monoclinic Cu3Sn4 [C2/m] by r2SCAN+D3(BJ)-ATM => atomic volume 19.4 A^3/atom
tetragonal Hf3Au2 [I4/mmm] by PET-OMAD-S (machine-learned potential) => atomic volume 19.5 A^3/atom
tetragonal KRb2F3 [I4/mmm] by MS1 => atomic volume 30.1 A^3/atom
Ta2GaC [R3m] by GAM => atomic volume 14.0 A^3/atom